According to r²SCAN, a Zn atom (bonded to 4 O; 2.86 Å from the defect) at an O vacancy holding two H (charge +2; as one H on metal and a hydroxyl; the missing O was bonded to 2 In, 1 Ga and 1 Zn; nearest metals Ga at 1.7 Å, Zn at 2.2 Å, In at 2.3 Å, In at 2.3 Å and In at 3.7 Å) in amorphous InGaZnO4 (cooled at 270 K/ps) (remark: such values missed their lab check; a learned potential made the glass) has a quadrupole coupling C_Q of ⁶⁷Zn of 21.4 MHz and a field-gradient asymmetry η of 0.61. At the r²SCAN level, a Zn atom (neighbours O at 1.91, 2.05, 2.05 and 2.07 Å; nearest metal Ga at 2.68 Å; 2.16 Å from the defect) at an O vacancy (charge +2; the missing O was bonded to 4 Zn; nearest metals Zn at 2.0 Å, Zn at 2.1 Å, Zn at 2.2 Å, Zn at 2.8 Å and Zn at 3.3 Å) in amorphous InGaZnO_x (In/Ga/Zn molar ratio 1/1/4) (remark: such values missed their lab check; a learned potential made the glass) shows a quadrupole coupling C_Q of ⁶⁷Zn of 19.0 MHz and a field-gradient asymmetry η of 0.85.